DFT results

tetragonal CoNi2Pt [P4/mmm]; SevenNet-0 (machine-learned potential); shear modulus (Hill average): 63.85 GPa; Young's modulus (Hill average): 173.9 GPa; elastic constant C11: 261.4 GPa; elastic constant C12: 194.9 GPa; elastic constant C13: 181.4 GPa; elastic constant C33: 253.2 GPa
monoclinic Pt3S2Se3Te [Cm], ε_[010] = -1%, uniaxial; r2SCAN+D3(BJ); longest distance from S to its first shell of neighbours: 2.444 Å; mean transverse strain: 0.650 %
triclinic Al2CdSeTe3 [P1], ε_[010] = +1.5%, uniaxial; PET-OMat-S (machine-learned potential); volume: 32.2 Å³ per atom
tetragonal Ga2NbTi [P4/mmm]; GGA-PBEsol; formation energy: -0.43 eV per atom
hexagonal NW3 [P6322]; r2SCAN+SOC; volume: 13.2 Å³ per atom
rhombohedral Nb2Ta2W3 [R-3m]; GGA-PBEsol; lowest optical phonon at the zone centre (negative if imaginary): 125.2 cm⁻¹; resistivity from phonons at 300 K (in the basal plane): 8.076 μΩ cm; resistivity from phonons at 300 K (along c): 8.206 μΩ cm; electron-phonon coupling constant λ: 0.442; electrons' mean free path at 300 K: 8.673 nm
half-Heusler RuTeZr, +2.4% uniaxial deformation along [111], cell otherwise fixed; r²SCAN; mean distance to the nearest neighbour: 2.735 Å; shortest distance from Ru to its first shell of neighbours: 2.733 Å; longest distance from Ru to its first shell of neighbours: 2.789 Å
MnRuNiAl [F-43m], +2.25% uniaxial strain along [001]; r2SCAN+rVV10; density of states within about 0.2 eV of the Fermi level: 0.406 states/eV per atom; mean Fermi velocity: 1.915 10⁵ m/s; spin polarisation near the Fermi level: 77.47 %; largest spin moment on one atom: 3.478 μB; energy relative to the unstrained cell: 3.746 meV/atom; uniaxial stress, positive in tension: 4.096 GPa
trigonal BaGe2Te3 [P-3m1]; MS-B86bl; formation energy: -0.55 eV per atom
alpha-CdO4S, at 2 GPa; GGA-PBEsol (remark: without LO-TO splitting); highest zone-center phonon: 1126 cm⁻¹
orthorhombic Mn2SnTe4 [Cmmm]; HSE (remark: not the ground state); magnetic moment: 0.00 μB per atom
MnPt8 [I4/mmm], +2.25% shear strain between [100] and [001]; HISS; density of states within about 0.2 eV of the Fermi level: 0.409 states/eV per atom; spin polarisation near the Fermi level: -16.29 %; largest spin moment on one atom: 4.383 μB